| Formula | Symmetry | Case | Functional | Remark | Result |
|---|---|---|---|---|---|
| ErMn4Al8 | I4/mmm | (110) surface, ending in half a plane of Mn over 2 Al | DFT-r2SCAN | - | surface relaxation Δz of the outer Mn atoms (relative to the slab center, outward positive) 0.11 Å |
| Ag7TaS6 | Pc | Sr on Ag's site, site 2a at 0.83 0.34 0.57 | r2SCAN with HSE06 band edges | - | (+1/0) defect level above the top of the valence band 1.67 eV; (+1/0) defect level below the bottom of the conduction band 0.02 eV |
| orthorhombic Fe2Mo3O12 | - | (100) facet, O termination above O and MoO | r2SCAN+U | - | surface relaxation Δz of the outer O atoms (relative to the slab center, outward positive) -0.09 Å |
| Ti2CrPt | P4/mmm, no. 123 | (101) facet, half a plane of Cr termination above Ti | DFT-r2SCAN | - | magnetic moment within the atomic spheres of the uppermost Cr atoms 3.46 μ_B; magnetic moment within the atomic spheres of the uppermost Ti atoms 0.68 μ_B |
| Ba3InSe4Br | I4/mcm, no. 140 | vanadium-for-In substitution | r2SCAN+rVV10 with HSE06 band edges | - | number of unpaired electrons per defect of charge +2 0.00; number of unpaired electrons per defect of charge +1 1; number of unpaired electrons per defect of charge 0 2; number of unpaired electrons per defect of charge -1 3 |
| wurtzite AlN | - | Ga-for-Al substitution complexed with a Sc-for-Al substitution | PBE0 | at or just beyond a band edge in HSE06 | (0/-1) defect level above the top of the valence band 6.11 eV; (0/-1) defect level below the bottom of the conduction band 0.21 eV |
| CuP2O6 | C2/c | neutral Cu vacancy, site 4e at 0 0.55 0.25, Cu-rich | DFT-r2SCAN | - | ΔEf 4.8 eV |
| rock-salt SrO | Fm-3m | La on Sr's site, in the growth that favours it most | r2SCAN with HSE06 band edges | - | formation energy for EF in the middle of the band gap -1.64 eV |
| Ga3AlO6 | P-1, no. 2 | neutral Ga vacancy defect, site 2i at 0.11 0.18 0.7, Ga-rich | DFT-r2SCAN | - | ΔEf 9.6 eV |
| TiO2 | - | interstitial Ag (Ag_i) diffusion, rutile, charge state +1 | RPA+ on HSE06's orbitals | this method missed its lab check | migration energy along the [0 0 1] direction 0.45 eV |
| Cd3ZnO4 | Pmn2_1, no. 31 | (110) facet, ZnO termination above CdO, from the bulk band edges | DFT-r2SCAN | - | electron affinity χ 5.8 eV |
| CaZnGe | P-6m2, no. 187 | (0001) facet, half a plane of Ca termination above ZnGe | DFT-r2SCAN | - | surface relaxation Δz of the outer Ca atoms (relative to the slab center, outward positive) -0.54 Å |
| Cu2InBSe4 | I-4, no. 82 | (102) facet, Se termination above Cu2InBSe2, from the bulk band edges | DFT-r2SCAN | - | electron affinity χ 4.2 eV |
| BaAgSF | P4/nmm, no. 129 | (102) facet, AgF termination above BaS, from the bulk band edges | DFT-HSE06 | - | valence band maximum below the vacuum level 4.7 eV |
| Li4P2S6 | P-3m1, no. 164 | N-for-S substitution, site 6i at 0.44 0.56 0.75 | r2SCAN with HSE06 band edges | - | number of unpaired electrons per defect of charge +2 1; number of unpaired electrons per defect of charge +1 0.00; number of unpaired electrons per defect of charge 0 1; number of unpaired electrons per defect of charge -1 0.00 |
| Y2VO4(PO4) | I-4m2, no. 119 | (100) facet, O termination above O and Y2VO4P | DFT-r2SCAN | - | position of filled surface states above the valence band edge 0.40 eV; direction-averaged surface stress (tensile positive) 1.4 N/m |
| Ca2VO4Cl | Pbcm | O vacancy, site 8e at 0.46 0.23 0.62, in the growth that favours it most | r2SCAN with HSE06 band edges | further charges may be stable | E_form at the VBM (q = +2) -4.25 eV; E_form at the VBM (q = +1) -1.66 eV; E_form at the VBM (q = 0) 1.67 eV |
| Zn2Sn2As3N | C2, no. 5 | C-for-N substitution, in equilibrium with the phases into which the crystal would decompose | r2SCAN with HSE06 band edges | - | formation energy for EF in the middle of the band gap 2.22 eV |
| Ba(SCN)2 | C2/c | (11-1) surface, ending in S over C | DFT-r2SCAN | - | position of filled surface states above the valence band edge 0.21 eV; direction-averaged surface stress (tensile positive) 0.2 N/m |
| BaAl2(P2O7)2 | P-1, no. 2 | H at an interstitial site, in the growth that favours it most | r2SCAN with HSE06 band edges | - | E_form at the VBM (q = +1) -2.02 eV; E_form at the VBM (q = -1) 6.46 eV; E_form at the VBM (q = -2) 14.62 eV |
| 2H-MoS2 | P63/mmc | interstitial F | DFT-HSE06 | - | (+1/-1) defect level above the top of the valence band 0.28 eV; (+1/-1) defect level below the bottom of the conduction band 1.17 eV |
| Ca2SnO4 | Pbam, no. 55 | Sb-for-Sn substitution, in the growth that favours it most | r2SCAN with HSE06 band edges | further charges may be stable | E_form at the VBM (q = +1) -3.42 eV; E_form at the VBM (q = -1) 4.95 eV |
| Y3IrO6 | R-3, no. 148 | Ir vacancy defect, site 3a at 0 0 0 | r2SCAN with HSE06 band edges | further charges may be stable | PL FWHM (300 K, electron capture, initial charge -2) 0.58 eV |
| ZrTiAs | I4/mmm, no. 139 | (101) facet, half a plane of Ti termination above Zr | DFT-r2SCAN | - | surface energy σ 2.2 J/m2 |
| zinc-blende SiGe | F-43m, no. 216 | As-for-Si substitution complexed with a P-for-Ge substitution, an ordered alloy | DFT-HSE06 | As_Si–P_Ge(+2) can rearrange into a lower defect; As_Si–P_Ge can rearrange into a lower defect | association energy (energy released on pairing) for As_Si⁺¹ + P_Ge⁺¹ ⇌ (As_Si–P_Ge)⁺² -0.72 eV |
| Ag2GaBSe4 | I-4 | Ag vacancy, site 2c at 0 0.5 0.25 | r2SCAN with HSE06 band edges | - | (0/-1) defect level above the top of the valence band 0.06 eV; (0/-1) defect level below the bottom of the conduction band 1.87 eV |
| Hf2N2Se | P6_3/mmc, no. 194 | As-for-Se substitution, in the growth that favours it most | r2SCAN with HSE06 band edges | - | E_form at the VBM (q = +1) 0.60 eV; E_form at the VBM (q = 0) 0.62 eV; E_form at the VBM (q = -1) 1.06 eV |
| Sr4Nb2O9 | P63/m | Cl on O's site, site 12i at 0.08 0.35 0.6 | DFT-HSE06 | - | (+1/0) defect level above the top of the valence band 3.85 eV; (+1/0) defect level below the bottom of the conduction band 1.56 eV; (0/-1) defect level above the top of the valence band 4.32 eV; (0/-1) defect level below the bottom of the conduction band 1.10 eV |
| LaCuZn2 | Cmcm, no. 63 | (021) facet, La termination above Zn | DFT-r2SCAN | - | surface relaxation Δz of the outer La atoms (relative to the slab center, outward positive) -0.07 Å |
| 3R-MoSeS | - | Se vacancy defect | DD-RSH-CAM | - | (0/-1) defect level above the top of the valence band 0.65 eV; (0/-1) defect level below the bottom of the conduction band 0.69 eV; (-1/-2) defect level above the top of the valence band 1.08 eV; (-1/-2) defect level below the bottom of the conduction band 0.27 eV |
| MgRu2O6 | P4_2/mnm, no. 136 | (100) facet, 2 O termination above O, from the bulk band edges | DFT-HSE06 | - | valence band maximum below the vacuum level 7.3 eV |
| SrSnTeO6 | P312 | (2-1-12) surface, ending in O over O and SrSnTeO2 | DFT-r2SCAN | - | position of filled surface states above the valence band edge 0.80 eV; bulk CBM minus lowest unoccupied surface-state energy 0.15 eV; direction-averaged surface stress (tensile positive) 0.8 N/m |